Simulation summary

schafarzikite-type MnSb₂O₄ by r2SCAN+U and HSE06 -> strongest infrared line wavenumber 541 cm⁻¹, maximum IR mode intensity 1506 km/mol, total IR intensity 4998 km/mol, ω_LO,max 705 cm⁻¹
calcium platinum oxide (Ca₂PtO₄) (Pbam) by r2SCAN meta-GGA -> root-mean-square displacement of oxygen atoms along a at 298 K 0.075 Å, u_rms(O) along b at 298 K 0.079 Å, r.m.s. amplitude of thermal vibration of O along the c-axis at T = 298 K 0.070 Å
KAg2SbS4 (I-42m), holes by HSE06 with spin–orbit coupling -> thermoelectric power at 300 K and a carrier density of 1e+18 cm⁻³ 422 uV/K, thermoelectric power at 300 K and a carrier density of 1e+19 cm⁻³ 230 uV/K, thermoelectric power at 300 K and a carrier density of 1e+20 cm⁻³ 79 uV/K, thermoelectric power at 300 K and a carrier density of 1e+21 cm⁻³ 50 uV/K
zinc nickel tin oxide (ZnNiSnO₄) (Imma) by r2SCAN+U -> F_vib(50 K) 65 meV per atom, F_vib(100 K) 64 meV per atom, F_vib(200 K) 56 meV per atom, F_vib(298 K) 41 meV per atom, F_vib(600 K) -43 meV per atom, F_vib(1000 K) -210 meV per atom
Y2WO6 (P2/c), at 600 K by r2SCAN meta-GGA -> phonon frequency below which 50% of the heat is carried for a grain size of 100 nm 66 cm⁻¹, phonon frequency below which 90% of the heat is carried for a grain size of 100 nm 270 cm⁻¹
β-plumbous oxide (Pbcm), electrons by HSE06 with spin–orbit coupling -> thermoelectric power at 300 K and a carrier density of 1e+18 cm⁻³ -484 uV/K, thermoelectric power at 300 K and a carrier density of 1e+19 cm⁻³ -289 uV/K, thermoelectric power at 300 K and a carrier density of 1e+20 cm⁻³ -118 uV/K, thermoelectric power at 300 K and a carrier density of 1e+21 cm⁻³ -25 uV/K
Sr3InP3 (Pnma), at 300 K by r2SCAN+rVV10 -> lattice thermal conductivity (κ_l) along [100] 1.4 W m-1 K-1, κ_ph ∥ b 3.3 W m-1 K-1, κ_L,c 1.7 W m-1 K-1
In₂AgCuPd₂Zr₂ (P4̄m2) by r2SCAN meta-GGA -> plasma energy ħω_p 3.7 eV, Fermi-surface rms of the electron group velocity 0.50 ×10⁶ m/s, spin-summed Fermi-level DOS 0.36 per eV per atom, electron–phonon coupling constant λ 0.36, λ_tr 0.39, energy below which phonons contribute 50% of the transport coupling constant λ_tr 9.0 meV
ordered In₀.₂₅Al₀.₇₅Sb (P4̄3m), electrons by r2SCAN with spin–orbit coupling (remark: The undoped crystal's own electrons and holes change the coefficient by 10 μV/K or more up to 10¹⁸ per cm³ at 900 K, and the second set's often at heavier doping and lower temperature too. Those values hang on the gap, and on giving electrons and holes the same relaxation time. r2SCAN usually makes a gap too narrow. HSE06 gives these bands a gap of 1.27 eV) -> thermoelectric power at 600 K and a carrier density of 1e+18 cm⁻³ -483 uV/K, thermoelectric power at 600 K and a carrier density of 1e+19 cm⁻³ -292 uV/K, thermoelectric power at 600 K and a carrier density of 1e+20 cm⁻³ -153 uV/K, thermoelectric power at 600 K and a carrier density of 1e+21 cm⁻³ -100 uV/K
magnesium cobalt sulfide (Fd3̄m), at 600 kelvin by r2SCAN meta-GGA -> κ_lat 9.6 W m-1 K-1, lattice contribution to thermal conductivity in the isotopically pure limit 9.7 W m-1 K-1, lattice thermal conductivity at a crystallite size of 100 nm 6.0 W m-1 K-1, lattice thermal diffusivity 4.0 mm²/s, isochoric heat capacity Cv 2.40 MJ/(m³ K), anharmonic phonon linewidth as a percentage of phonon frequency (weighted by heat capacity) 1.0
Au₂BaGeSe₂S₂ (C2) by HSE06 hybrid DFT -> high-frequency dielectric constant ε_∞ 6.31, refraction index 2.51, birefringence Δn 0.262, reflectance in the transparent region below the gap 0.185, electronic polarizability volume 31.9 Å³ per formula unit
sodium barium ruthenium oxide (NaBa₃RuO₆) (R3̄c), at 600 kelvin by r2SCAN meta-GGA -> cubic anharmonicity of the forces at classical thermal amplitudes as a percentage of the harmonic term 25, percent 4-phonon contribution to τ⁻¹ of heat-carrying phonons 8, 100 × κ_C/(κ_P + κ_C) 16